HP-potassium triborate was studied in DFT (r2SCAN), where its Vzz at the K nucleus equals -3.66 ×10²¹ V/m², its asymmetry parameter of the electric field gradient at K equals 0.31, its absolute value of the nuclear quadrupole coupling constant of potassium equals 5.33 MHz and its highest nuclear quadrupole resonance frequency of potassium equals 2.71 MHz. Within DFT (r2SCAN), norsethite barium magnesium carbonate (space group #167) is found to have a Vzz at the Ba nucleus of 2.77 ×10²¹ V/m², an asymmetry parameter of the electric field gradient at Ba of 0.00, an absolute value of the nuclear quadrupole coupling constant of barium of 15.8 MHz, a highest nuclear quadrupole resonance frequency of barium of 7.89 MHz, a Vzz at the Mg nucleus of 0.163 ×10²¹ V/m² and an asymmetry parameter of the electric field gradient at Mg of 0.00. Within DFT (r2SCAN), Sc₅Ga₆Al (space group #71) is found to have a Vzz at the Al nucleus of -2.70 ×10²¹ V/m², an asymmetry parameter of the electric field gradient at Al of 0.74, an absolute value of the nuclear quadrupole coupling constant of aluminum of 9.58 MHz and a highest nuclear quadrupole resonance frequency of aluminum of 2.65 MHz. Ca2Zn7In (space group P-4m2) was studied in DFT (r2SCAN), where its Vzz at the Ca nucleus equals 1.08 ×10²¹ V/m², its asymmetry parameter of the electric field gradient at Ca equals 0.22, its absolute value of the nuclear quadrupole coupling constant of calcium equals 1.07 MHz, its highest nuclear quadrupole resonance frequency of calcium equals 0.227 MHz, its Vzz at the In nucleus equals -5.09 ×10²¹ V/m² and its asymmetry parameter of the electric field gradient at In equals 0.00.